DFT results

Within r²SCAN, NdIr2Si2 in P4/nmm is found to have a volume per atom of 17.2 Å3/atom. Within r²SCAN, V5W3Re10Al2 in I4/mmm is found to have a bulk elastic modulus of 306 GPa. SrAl2C2 in Fddd was studied in HSE, where its calculated bandgap equals 1.64 eV. Pt2Cd2O7 in Fd-3m, cubic was studied in r²SCAN, where its bulk elastic modulus equals 184 GPa. Within r²SCAN, CsSc3Zr4N8 in P3m1 is found to have a ρ_calc of 5.90 g/cm^3, an energy relative to competing phases of 38 meV/atom, an E_coh of 6.45 eV per atom and a total DOS at the Fermi energy of 0.08 per eV per atom. KLaO4 in C2/m, monoclinic was studied in G0W0 from r²SCAN, where its calculated E_g^G₀W₀ equals 5.95 eV. Within r²SCAN, the (112) surface of Zr2RuPd2 in I4/mmm is found to have a γ_surf of 1.87 J/m2. Within r²SCAN, GaLi5Ge2O8 in P2_1, monoclinic is found to have a magnetic moment of 0.00 μ_B/atom. Within DD-r²SCANH with spin-orbit coupling, YSbCl3 in P-3, trigonal is found to have a calculated bandgap of 1.76 eV. HgBaK2Te2 in P-3m1, trigonal was studied in r²SCAN+rVV10, where its ρ_calc equals 5.17 g/cm^3, its energy relative to competing phases equals 51 meV/atom and its E_coh equals 2.89 eV per atom. The (100) surface of BaSrMgMoO6 in F-43m was studied in r²SCAN, where its γ_surf equals 1.18 J/m2. Within r²SCAN+rVV10, (H3O)4(N2O5)(NO3)4 in C2 is found to have a bulk elastic modulus of 14 GPa. Within r²SCAN+rVV10, MoGa3Te5 in P312, trigonal is found to have a volume per atom of 29.7 Å3/atom. Within r²SCAN+rVV10, ordered OsTe1.5Se0.5 in P2_1, monoclinic is found to have a calculated bandgap of 0.00 eV. Within r²SCAN, Ti3Sn2B4 in P-3m1 is found to have a magnetic moment of 0.00 μ_B/atom. Within r²SCAN+rVV10, Ti6PdPb17O36 in Cm, monoclinic is found to have a volume per atom of 15.1 Å3/atom.